First-principles data

Formula & Theory & Remark & Sn_Mo–V_Mo pair migration barrier [eV] \\
\hline
Sn diffusion in bulk bcc Mo & r²SCAN & this method missed its lab check & 1.75 \\